| compound | symmetry | system | theory | result |
|---|---|---|---|---|
| sphalerite ZnSe | - | rhodium replacing zinc, on 1 of 16 sublattice sites | r2SCAN | a 5.672 Å; average bond length at the dopant site (4 nearest neighbors) 2.493 Å; change in cell volume per atom 0.358 % |
| BaSrZnP2 | Cmc2_1 | - | HSE06 | a 4.298 Å; b lattice parameter 16.71 Å; cell parameter along the c axis 7.505 Å; density 4.341 g/cm3; average nearest-neighbor distance 2.748 Å; minimum atomic pair distance r_min 2.504 Å |
| WAl3 | Fmmm | - | r2SCAN | a 5.390 Å; b lattice parameter 5.388 Å; cell parameter along the c axis 8.223 Å; density 7.364 g/cm3; average nearest-neighbor distance 2.694 Å; average bond length from W to its 12 closest atoms 2.767 Å |
| Nb2VMo | F-43m | - | r2SCAN | a 6.364 Å; density 8.573 g/cm3; average nearest-neighbor distance 2.756 Å; minimum atomic pair distance r_min 2.756 Å |
| AgTeF6 | P-31c | chlorine replacing fluorine, on 1 of 24 sublattice sites | PBEsol | a 5.750 Å; cell parameter along the c axis 10.54 Å; change in cell volume per atom 1.261 % |
| ReO2F3 | P2_1/c | - | r²SCAN+rVV10 | a 5.363 Å; b lattice parameter 4.816 Å; cell parameter along the c axis 12.34 Å |
| TaWGe2Si2 | P4/mmm | - | r2SCAN | a 3.287 Å; cell parameter along the c axis 8.164 Å; density 10.66 g/cm3; average nearest-neighbor distance 2.645 Å; minimum atomic pair distance r_min 2.571 Å |
| Rb4HClBr2 | P2/m | - | HSE06 | a 8.202 Å; b lattice parameter 4.738 Å; cell parameter along the c axis 8.237 Å; density 2.958 g/cm3; average nearest-neighbor distance 3.290 Å; average bond length from Rb to its 6 closest atoms 3.357 Å |